Calculated properties

r2SCAN+rVV10 predicts that BiAsO3 (P21/c, No. 14) has a shear modulus μ of 29 GPa and a modulus of elasticity of 70 GPa.